Simulation summary

At the GGA-PBEsol level, Li₂NbBiO₆ in R-3, no. 148 (uniaxial strain ∥ [0001]: +3%) shows a volume of 11.3 A^3/atom.